Calculated properties

crystal; space group; method; remark; mixing enthalpy with respect to I4/m TiNi4 and I4/m TiPt4 [meV per atom]
TiNi2Pt2; C2/m; optB88-vdW; doubtful: it includes the strain energy of another functional's geometry; -64.52